Formula & Space group & Case & Theory & Remark & Defect formation enthalpy ΔH$_f$ [eV] \\
\hline
ScSi2TaO8 & I-4m2 & neutral O vacancy (site 2 of 2), 36-atom cell, from the pure elements & DFT-LDA & doubtful: it includes the strain energy of another functional's geometry & 5.94 \\
As1 Nb4 P5 Ta2 & Cm, No. 8 & neutral P vacancy defect (site 2 of 5), relative to the pure elements, supercell of 36 atoms & DFT (r2SCAN) & doubtful & 4.30 \\